r2SCAN+U predicts that FeTiO3 (P-1) has a net magnetic moment of 0.00 μB/atom.

r2SCAN gives orthorhombic YCoO3 a net magnetic moment of 0.00 μB/atom.